First-principles data

## solid Cr(tBu-dad)2, molecular crystal, space group P-1, 4 formula units per primitive cell
PBE0-D4//rev-vdW-DF2 results
remark: the same calculation in rev-vdW-DF2 missed its lab check on differences between like compounds
static energy of sublimation ΔE_sub, phonons and molecular vibrations excluded: 106.5 kJ mol⁻¹
sublimation enthalpy at 298 K from the static energy with a −2RT correction: 101.5 kJ mol⁻¹
D4 contribution to ΔE_sub (static): 127.5 kJ mol⁻¹

## clean Ti(0001), Si atom (in C4H10NSi; bonded to N and 2 C, and to 2 Ti of the surface) of reacted SiMe2(NMe2)2 (split into C4H10NSi (on Ti), 2 × H (on Ti) and C2H6N (on Ti)), adsorbed at a surface density of 0.84 × 10¹⁴ per cm²
PBEsol ΔSCF on r2SCAN+rVV10 geometries results
remark: not checked against measurements; other products may be lower
core-level Si 2p3/2 binding-energy shift (relative to Si bonded to 2 N and 2 C in gaseous SiMe2(NMe2)2, after adding the adsorbate-free surface's work function): -1.18 eV

## amorphous In-Ga-Zn oxide (In:Ga:Zn = 1:3:6), Ga atom (bonded to 4 O; 3.20 Å from the defect) at an O vacancy holding two H (charge +2; as one H on metal and a hydroxyl; the missing O was bonded to 4 Zn; nearest metals Zn at 1.8 Å, Zn at 2.1 Å, Zn at 2.7 Å, Zn at 2.9 Å and Ga at 3.5 Å)
DFT (r2SCAN) results
remark: not checked against measurements; a learned potential made the glass; without the cell's charged background, about 0.2 eV higher per unit of positive charge; with the core hole its sign may differ
Ga 1s BE shift (initial state only) vs. mean Ga BE of the defect-free film: -0.05 eV
initial-state Ga 1s core-level binding energy shift relative to the same atom in the defect-free structure: 0.06 eV

## H-terminated 4H-SiC(0001), reaction SiH4(g) + H* → SiH3* + H2(g) (exchange with a surface group; the molecule's Si atom gives one of its own H atoms to the leaving group, and takes the surface's) at a surface Si atom, 0.98 nm² surface cell
HSE06-D3(BJ)//r2SCAN+rVV10 results
remark: not checked against measurements
ΔE‡ (from the adsorbed state): 2.41 eV
energy of the transition state above the separated reactants: 2.20 eV
overall kinetic barrier for reaction and desorption (largest cumulative climb between any state and a later one): 2.41 eV

## amorphous In-Ga-Zn oxide (In:Ga:Zn = 3:2:1), Ga atom (neighbours O at 1.83, 1.85 and 1.91 Å; H at 1.59 Å; nearest metal Zn at 3.08 Å; 1.59 Å from the defect) at interstitial H (charge -1; as H on metal; nearest metals Ga at 1.6 Å, In at 2.3 Å, Zn at 2.7 Å, In at 2.8 Å and In at 3.3 Å)
DFT (r2SCAN) results
remark: such values missed their lab check; a learned potential made the glass; usually not the lowest form at this charge
NQCC C_Q for Ga-71: 19.5 MHz
EFG tensor asymmetry: 0.25

## Ru in place of one Si atom 2.1 Å below the Sc-terminated ScSi(010) surface, axes c < a < b
RPBE on rescaled rev-vdW-DF2 geometries results
remark: the same calculation in rev-vdW-DF2 missed its lab check on pure metals; run without spin, though it may be magnetic; reference state: run without spin, though it may be magnetic
seg. energy (ref. like site at depth 5.4 Å, negative favors this site): -0.18 eV

## α-In2Se3-structured AlInS2Se monolayer ordered S-Al-Se-In-S from its bottom face, polar form = fourfold metal below, uniform switching path, fixed lattice constants
HSE06 on r2SCAN+rVV10 geometries results
remark: not checked against measurements; not at this method's own saddle
ferroelectric switching barrier from the polar form: 118.98 meV per 5-atom cell

## La on Al's site near the interface of amorphous Al2O3 on amorphous InGa3Zn2O8, 0.4 Å into the amorphous InGa3Zn2O8 from interface 1, at a site bonded to 5 O, Fermi level at the VBM of amorphous InGa3Zn2O8, against double hcp La and fcc Al
hybrid DFT (HSE06) results
remark: one site in one model; a hybrid's energy for a metal is a doubtful reference; not checked against measurements
defect formation energy in charge state +1: 0.60 eV

## α-quartz SiO2 in P3221, C on O's site next to Zr on Si's site, charge +1, spin 1/2, about C1 symmetry, nucleus: C with 1 O at 1.35 Å, 1 Si at 1.82 Å and 1 Zr at 2.13 Å, part of the defect and with the most spin
r2SCAN on HSE06 geometries results
remark: a lower, rearranged state exists; in a test radical the isotropic part was over 25% off the all-electron value
isotropic ¹³C hyperfine coupling constant: 118 MHz
b(¹³C) (where A∥ = a + 2b): 56.6 MHz

## wurtzite AlN(0001) thin-film capacitor with its top and bottom Pt(111) electrodes shorted together, 8 cation planes thick, fcc Pt strained to fit the film, abrupt single-domain model, with 1/3 N removed for each outermost cation at its top interface
r2SCAN+rVV10 results
remark: not checked against measurements; an electrode reconstructed
interface-averaged electron Schottky barrier in the up-polarized state minus that in the down-polarized state: -0.75 eV
excess energy of the P↑ state over the P↓ state: 0.83 J/m^2
first-order estimate of the voltage applied to the top electrode for equal stability of both polarities: -0.32 V

## the reaction AlH3(N(CH3)3)* → AlH3* + N(CH3)3* on Al-terminated θ-CuAl2(001) precovered with 2.2 hfac per nm², 1.83 nm² cell, hfac: hexafluoroacetylacetonate
harmonic transition-state theory on RPBE//rev-vdW-DF2 results
remark: the surface itself rearranges; the layer rearranges into a lower form than its reference; the layer has a lower arrangement that the search missed; counts from the reactant's rearranged layer; the search may have missed a lower arrangement of the layer; no saddle, and the path may rise further; may be too fast, as any rise to the separated fragments isn't counted
log10 of the forward rate constant in s⁻¹ at 200 °C: 12.6
log10 of the forward rate constant in s⁻¹ at 300 °C: 13.0
log10 of the forward rate constant in s⁻¹ at 400 °C: 13.1

## amorphous In-Ga mixed oxide with a molar In-to-Ga ratio of 3:1, O atom (bonded to 3 In and 1 Ga; 2.44 Å from the defect) at interstitial H (charge -1; as H on metal; nearest metals In at 1.9 Å, In at 1.9 Å, In at 2.4 Å, In at 3.1 Å and In at 3.2 Å)
DFT (r2SCAN) results
remark: not checked against measurements; a learned potential made the glass; usually not the lowest form at this charge; without the cell's charged background, about 0.2 eV higher per unit of positive charge; with the core hole its sign may differ
O 1s BE shift (initial state only) vs. mean O BE of the defect-free film: -0.13 eV
initial-state O 1s core-level binding energy shift relative to the same atom in the defect-free structure: -0.28 eV